DFT results

transition-state theory on optB88-vdW//r2SCAN+rVV10 (no better than guessing on published processes) gives the initial uptake of Ge2H6 with no inhibitor on clean silicon (100) with p(2×2) buckled dimers versus amorphous SiO2 with OH groups at a density of 4.1 nm⁻² (at 10 Pa precursor) (remark: r2SCAN+rVV10 missed its lab check on sticking probabilities; first steps on ideal surfaces, not a film's selectivity; one patch of a glass that a learned potential made; the slab has a lower form; this approach missed its lab check on selectivity) a log₁₀ of the uptake rate on bare Si relative to that on SiO2 (T = 400 °C) of 11.4 and a log₁₀ of the uptake rate on bare Si relative to that on SiO2 (T = 500 °C) of 9.9.